{"compound": "tetragonal La5Cu4P4O4Cl2", "space_group": "I4/mmm, tetragonal", "system": "r2SCAN structure", "method": "HSE06 + Boltzmann transport with a constant mean free path", "remark": "the same calculation in r2SCAN missed its lab check; may not be converged; so anisotropic that a polycrystal's value can lie far from the mean; numerically unsure, as it hardly conducts in one direction", "apparent carrier density from the size of the mean Hall coefficient at 295 K [×10²² cm⁻³]": 0.0615}
{"compound": "monoclinic HfZrO4", "space_group": "Pc, monoclinic", "system": "point defect N_i, polar orthorhombic phase, Hf and Zr in alternate (001) planes, charge -2, spin 1/2, about C1 symmetry, nucleus: Zr with 1 N at 2.11 Å and 7 O at 2.14 to 2.61 Å, 2.11 Å from the atom with the most spin", "method": "HSE", "remark": "this charge is never the stable one", "quadrupole coupling eQVzz/h of ⁹¹Zr [MHz]": 39.7, "field-gradient asymmetry η": 0.20, "net spin on the atom (in its Voronoi cell) [electrons]": -0.005, "net s spin on the atom (in its PAW sphere) [electrons]": -0.002, "net d spin on the atom (in its PAW sphere) [electrons]": -0.003, "net f spin on the atom (in its PAW sphere) [electrons]": 0.001}
{"compound": "amorphous Al2O3 with 7.2 OH per 100 Å² of surface", "system": "reaction SiHCl3 → SiHCl2* + Cl*, 1.11 nm² cell", "method": "r2SCAN+rVV10", "remark": "not checked against measurements; a product has no bond to the surface, and might desorb; one patch of a glass that a learned potential made; other bonds change too; the slab has a lower form", "reaction energy (from the separated reactants to the adsorbed products) [eV]": -1.16}
{"compound": "beta-Si3N4", "system": "point defect C_N, on the N site with 3 Si neighbours at a mean 1.74 Å, net spin 1 μB at charge 0 and 0 μB at charge -1, in a metastable form at charge 0", "method": "DD-r2SCAN", "remark": "such values missed their lab check", "emission width at 0 K (electron capture at charge 0) [eV]": 0.65, "emission width at 0 K (hole capture at charge -1) [eV]": 0.65}
{"compound": "gaseous CH3CH2SiH2SiH3", "method": "ωB97X-D3(BJ)", "dipole moment [D]": 1.01}
{"compound": "two-atom system of uncharged Sn and W in free space", "system": "lowest electronic state found, relative to the separate atoms", "method": "scalar-relativistic r2SCAN", "remark": "not checked against measurements", "interaction energy (0.9 Å apart) [eV]": 446.1, "interaction energy (1 Å apart) [eV]": 282.0}
{"compound": "SiF3(NHSiH3) + NH2OH → SiF3(ONH2) + SiH3(NH2) (in water)", "system": "undissociated molecules at 1 mol/L in pure water, no explicit solvent", "method": "r2SCAN-D4/SMD//B3LYP-D4", "remark": "checked against only a few measurements", "Gibbs energy of reaction at 25 °C [kJ/mol]": -16.9}
{"compound": "orthorhombic Pca2_1 ZrO2 doped with Ge on 3.12% of the cation sites, with uncompensated vacancies on 1.56% of the O sites", "system": "stress-free, one quasi-random Zr31GeO63 cell, single domain, axis 1 the long one and 3 along the polarization as counted from fluorite", "method": "r2SCAN+rVV10", "remark": "not checked against measurements", "elastic constant C11 [GPa]": 354, "elastic constant C22 [GPa]": 357, "elastic constant C33 [GPa]": 348, "elastic constant C23 [GPa]": 113, "elastic constant C13 [GPa]": 98, "elastic constant C12 [GPa]": 132}
{"compound": "two-atom system of uncharged Y and Cd in free space", "system": "lowest electronic state found, head-on collision, by centre-of-mass energy", "method": "scalar-relativistic Hartree-Fock", "remark": "not checked against measurements", "distance of closest approach (at 1 eV) [Å]": 2.700, "distance of closest approach (at 3 eV) [Å]": 2.267, "distance of closest approach (at 10 eV) [Å]": 1.863, "distance of closest approach (at 30 eV) [Å]": 1.519, "distance of closest approach (at 100 eV) [Å]": 1.186, "distance of closest approach (at 300 eV) [Å]": 0.929}
{"compound": "hexagonal SiC", "space_group": "P6_3mc, hexagonal", "system": "substitutional Al on the Si site at the C core of the basal 90° Shockley partial dislocation, 4H polytype, Burgers vector 1/3⟨1-100⟩, line along ⟨11-20⟩, glide plane (0001), core structure: glide set, with the double-period reconstruction, one defect per 12.3 Å of line", "method": "HSE06 on r2SCAN geometries", "remark": "the same calculation in r2SCAN missed its lab check in Si", "binding energy to the dislocation (positive if they attract, Fermi level 0.49 eV above the valence band) [eV]": 0.49, "binding energy to the dislocation (positive if they attract, Fermi level 2.91 eV above the valence band) [eV]": 0.49}
{"compound": "Te segregated to a substitutional site at the Σ5 (210)[001] STGB in fcc Cu", "system": "one Te atom per 0.14 nm² of boundary, pulled along its normal at 0 K with the lateral lattice held, 30-site bicrystal 3.6 Å across at its narrowest with boundaries 12 Å apart, strain counted from the clean bicrystal's length", "method": "r²SCAN", "remark": "not fully relaxed", "radius of the largest void, to the nearest nucleus (at 21% strain) [Å]": 2.7, "largest lateral slip between neighbouring atoms (at 21% strain) [Å]": 4.2}
{"compound": "Si(100)-(2×1):Cl with one Cl on each dimer atom", "system": "etch step (*Ge)2SiCl2 + Cl2(g) → (*Ge)SiCl3 + *GeCl (Cl2 breaking the Si-Ge back bond; once the site has reacted with 1 Cl2; Ge in place of three of the site's Si neighbours), 1.18 nm² cell", "method": "transition-state theory on rev-vdW-DF2//r2SCAN+rVV10", "remark": "r2SCAN+rVV10 missed its lab check on barriers; a lower path may exist; includes the strain of a crowded layer", "log10 of the rate of crossing the barrier in s⁻¹ (from the gas at 1 Torr, per free site, 25 °C)": -4.7, "log10 of the rate of crossing the barrier in s⁻¹ (from the gas at 1 Torr, per free site, 250 °C)": -1.7, "log10 of the rate of crossing the barrier in s⁻¹ (from the gas at 1 Torr, per free site, 600 °C)": 0.0, "log10 of the rate constant of crossing the barrier in s⁻¹ (from the adsorbed state, 25 °C)": 2.1, "log10 of the rate constant of crossing the barrier in s⁻¹ (from the adsorbed state, 250 °C)": 6.2}
{"compound": "S-substitutional Bi in freestanding ML 1T-SnS2", "method": "rev-vdW-DF2", "remark": "a further charge may be stable", "most stable charge with Fermi level in mid gap [e]": 1}
{"compound": "reaction SiN(C(CH3)(NCH(CH3)2))(CH(CH3)2)* → iPr-amd* + Si* on Si-terminated CoSi2(111)", "system": "iPr-amd: N,N'-diisopropylacetamidinate", "method": "harmonic transition-state theory on rev-vdW-DF2", "remark": "this method missed its lab check on barriers; a much lower path may exist", "log10 of the forward rate constant in s⁻¹ (200 °C)": -2.5, "log10 of the forward rate constant in s⁻¹ (300 °C)": 0.2, "log10 of the forward rate constant in s⁻¹ (400 °C)": 2.1, "log10 of the backward rate constant in s⁻¹ (300 °C, per site at unit coverages)": 4.7}
{"compound": "H⁻ production by DEA to gas-phase HNO with NO as the neutral fragment", "method": "r2SCAN-D4//ωB97X-D3(BJ)", "remark": "not checked against measurements", "thermochemical threshold energy at 0 K [eV]": 1.20}
{"compound": "HfO2(-111) (monoclinic, hydroxylated, 2.3 terminal OH nm⁻² + 2.3 bridging OH nm⁻²)", "system": "surface O atom (bonded to Mo of the adsorbate; accepting an H bond from O; 1.4 Å above the adsorbate-free surface's top heavy atom) beside the adsorbed product of the step O-H* + MoF6 → O-MoF5* + HF, coverage 0.76 per nm²", "method": "r2SCAN ΔSCF on r2SCAN+rVV10 geometries", "remark": "its lab check passed, but had no case like this; the product may have lower forms; less sure, as electrons probably drifted into a level that the hole pulls down", "core-level O 1s binding energy (from the vacuum level of the adsorbate-free surface, calibrated to one measured line) [eV]": 536.87, "core-level O 1s binding-energy shift (relative to the substrate's own line) [eV]": 1.66, "final-state (screening) part of the O 1s shift (relative to the substrate's own line) [eV]": -0.14}
{"compound": "TiN(111)/o-Hf0.5Zr0.5O2/TiN(111) capacitor with 5.6 excess O atoms/nm²", "system": "Ti atom (bonded to 1 O at 2.00 Å and 6 N at 2.12 to 2.23 Å; bonded to the added O; 2.5 Å into the electrode from the electrode's outer plane that the polarization points away from) at interstitial O (2.6 Å into the electrode from the electrode's outer plane that the polarization points towards) in a stack", "method": "r²SCAN", "remark": "one small model of the interface; the oxide has a head-to-head domain wall", "Bader charge of Ti (ground state) [e]": 1.90}
{"compound": "gas-phase protolysis CuCl + (CH3)2NNH2 → Cu(CH3N(CH3)NH) + HCl", "method": "ωB97X-D3(BJ)", "reaction entropy at 298 K and 1 bar [J/(mol K)]": -10.9, "zero-point contribution to the reaction enthalpy [kJ/mol]": -14.6}
{"compound": "a-InGaZnO4 (cooling rate 270 K/ps)", "system": "O atom (bonded to 1 In, 1 Ga and 2 Zn; to 1 In, 1 Ga and 1 Zn without the defect; 3.40 Å from the defect) at interstitial H (charge +1; as a hydroxyl; nearest metals In at 2.7 Å, Zn at 2.8 Å, In at 2.8 Å, In at 3.1 Å and In at 3.1 Å)", "method": "r²SCAN", "remark": "not checked against measurements; a learned potential made the glass; includes a lasting rearrangement of the glass; without the cell's charged background, about 0.2 eV higher per unit of positive charge; with the core hole its sign may differ", "initial-state O 1s binding-energy shift (relative to its element's mean in the defect-free film) [eV]": -0.02, "initial-state O 1s binding-energy shift (relative to the same atom without the defect) [eV]": 0.00}
{"compound": "orthorhombic IrSi", "space_group": "Pnma, orthorhombic", "system": "Si_Ir–V_Ir defect complex", "method": "r²SCAN", "remark": "not checked against measurements; the perfect crystal would probably distort at 0 K; a lower path may exist; the crystal distorts easily, so it may depend on the cell", "migration volume (along b) [Å³]": 6.6, "Vineyard attempt frequency (along b) [THz]": 0.19, "magnitude of the saddle's imaginary frequency (along b) [THz]": 2.3}
{"compound": "Mg-Ta codoped zincblende AlN with 25% and 12.5% of the cations replaced, respectively", "system": "stress-free, one quasi-random Al30Mg12Ta6N48 cell", "method": "HSE06 on r2SCAN+rVV10 geometries", "remark": "this method missed its lab check", "calculated band gap (counting any defect levels) [eV]": 2.2}
{"compound": "LuCuSn", "space_group": "P63mc", "system": "r2SCAN structure", "method": "GGA-PBEsol", "ballistic conductance per area (across the (0001) plane) [×10¹⁵ S/m²]": 0.0998, "ballistic conductance per area (across the (10-10) plane) [×10¹⁵ S/m²]": 0.170, "ballistic conductance per area (across the (11-20) plane) [×10¹⁵ S/m²]": 0.175, "ballistic conductance per area (across the (10-11) plane) [×10¹⁵ S/m²]": 0.159}
{"compound": "(101) surface of α-cristobalite SiO2 with OCH3 at a coverage of 4.9 nm⁻²", "method": "r2SCAN ΔSCF on r2SCAN+rVV10 geometries", "remark": "its lab check passed, but had no case like this", "core-level Si 2p3/2 binding energy (interior line, about 5 Å deep, from the vacuum level, calibrated to one measured line) [eV]": 107.61, "core-level O 1s binding energy (interior line, about 5 Å deep, from the vacuum level, calibrated to one measured line) [eV]": 536.85}
{"compound": "antiferrodistortive SrTiO3", "system": "point defect Mg_Ti, charge -1, spin 1/2, about C1 symmetry, nucleus: Ti with 6 O at 1.87 to 2.08 Å, 1.95 Å from the atom with the most spin", "method": "r2SCAN on HSE06 geometries", "remark": "this charge is never the stable one; some of the distortion may be the host's own", "quadrupole coupling eQVzz/h of ⁴⁷Ti [MHz]": 23.1, "net spin on the atom (in its Voronoi cell) [electrons]": -0.033}
{"compound": "wurtzite GaN with La on 16.7% of the cation sites", "system": "stress-free, one quasi-random Ga40La8N48 cell", "method": "HSE", "remark": "not checked against measurements", "lattice constant a [Å]": 3.322, "lattice constant c [Å]": 5.333}
{"compound": "hydrogen-terminated Si0.5Ge0.5(100) (2×1 reconstruction, one hydrogen atom at each end of every dimer)", "system": "band of the Si-H stretch of SiH bonded to Ge and two Si (mixed with the Si-H stretch of SiH bonded to two Ge and Si; one mode per cell), 1.2 nm² cell", "method": "GGA-PBEsol", "remark": "not checked against measurements; one random arrangement of the alloy; rough, from few k-points", "infrared intensity (per cell, summed over both in-plane directions) [km/mol]": 35}
{"compound": "adsorbate-free cubic-phase TaN(100) with structural distortion", "system": "O atom (in C2H3O; bonded to C, and to Ta of the surface) of reacted acetic acid (split into C2H3O (on Ta) and OH (on Ta)), coverage 0.65 per nm²", "method": "PBEsol ΔSCF on r2SCAN+rVV10 geometries", "remark": "its lab check passed, but had no case like this; the thin slab distorts; the surface is metastable, as it has a lower form; the slab is probably too thin, so it may be 0.4 eV off; other products may be lower", "core-level O 1s binding energy (from the Fermi level, calibrated to one measured line) [eV]": 531.62}
{"compound": "outward N diffusion step at the IrAl(110) surface terminated by Al and Ir", "system": "2.0 N atoms/nm², from its most stable site 2.15 to 4.3 Å deep to that up to 2.15 Å deep", "method": "BEEF-vdW + harmonic transition-state theory on rescaled rev-vdW-DF2 geometries and vibrations", "remark": "not checked against measurements; a whole plane shifted sideways, so it may depend on the slab's size", "log10 of the rate constant in s⁻¹ (200 °C)": 9.9, "log10 of the rate constant in s⁻¹ (300 °C)": 10.4, "log10 of the rate constant in s⁻¹ (400 °C)": 10.8}
{"compound": "the gas-phase dissociation Sn(iPr)(NMe2)2 → Sn(NMe2)2 + iPr", "method": "ωB97M-V//ωB97X-D3(BJ)", "remark": "not checked against measurements", "bond dissociation energy at 0 K [eV]": 0.65}
{"compound": "two-atom system of uncharged Sc and In in free space", "system": "lowest electronic state found, relative to the separate atoms", "method": "scalar-relativistic MP2", "remark": "not checked against measurements", "interaction energy (0.7 Å apart) [eV]": 584.8, "interaction energy (0.8 Å apart) [eV]": 354.3, "interaction energy (0.9 Å apart) [eV]": 226.0, "interaction energy (1 Å apart) [eV]": 149.6, "interaction energy (1.1 Å apart) [eV]": 101.2, "interaction energy (1.2 Å apart) [eV]": 69.22}
{"compound": "amorphous In-Zn-O with In:Zn = 1:1", "system": "Zn atom (neighbours O at 1.89, 1.97, 2.07 and 2.10 Å; H at 1.76 Å; nearest metal In at 3.00 Å; 1.76 Å from the defect) at interstitial H (charge 0; as H on metal; nearest metals Zn at 1.8 Å, Zn at 1.8 Å, In at 2.9 Å, In at 3.0 Å and Zn at 3.2 Å)", "method": "LAK on r2SCAN geometries", "remark": "a learned potential made the glass; the structure isn't a minimum in HSE06; this form is never the stable one in HSE06", "net s spin on the atom (in its PAW sphere) [electrons]": -0.007, "net p spin on the atom (in its PAW sphere) [electrons]": 0.002, "net d spin on the atom (in its PAW sphere) [electrons]": 0.081}
{"compound": "cubic InP", "space_group": "F-43m, cubic", "system": "CTB on (111), a rotation twin, under 2% tensile biaxial strain in the plane", "method": "r²SCAN", "expansion normal to the fault [Å]": 0.013, "step in an electron's potential energy across the fault (going towards the cation face) [eV]": 0.025}